First-principles data

r2SCAN + T-matrix and Boltzmann transport predicts that Hf_C in beta-SiC (defect charge +2, off-center Hf resembling an interstitial next to a vacancy, scattering by free carriers excluded, 1e20 defects per cm³) (remark: this method missed its lab check on dopants that give free carriers; the defect's scattering is probably a little low) has an average inverse phonon lifetime due to defects at 2 THz of 4.7 ns⁻¹, an average inverse phonon lifetime due to defects at 3 THz of 71 ns⁻¹, an average inverse phonon lifetime due to defects at 4 THz of 810 ns⁻¹, an average inverse phonon lifetime due to defects at 6 THz of 340 ns⁻¹, an average inverse phonon lifetime due to defects at 8 THz of 230 ns⁻¹ and an average inverse phonon lifetime due to defects at 12 THz of 210 ns⁻¹.